| formula | symmetry | theory | minimum optical phonon frequency ω_min at the Γ point (imaginary modes negative) [cm-1] |
|---|---|---|---|
| Sr4AgAu2Bi | R-3m | PET-OMat-S (machine-learned potential) | 36.47 |